DFT results

formula & space group & case & functional & calculated energy gap [eV] \\
\hline
ordered Hf0.125Ti0.875O2 & P1, triclinic & +2% [001] uniaxial strain & GW (G0W0 from r2SCAN) & 3.91 \\
titanium nickel germanide TiNiGe & P-62m, hexagonal & - & TPSS & 0.00 \\
C4H4O2 & P21, monoclinic & +3% biaxial strain in (001), no Poisson relaxation & DD-RSH-CAM & 7.74 \\
intermetallic Ag3Al5 & Cm, monoclinic & -1% (001) biaxial strain & DFT-HSE06 & 0.00 \\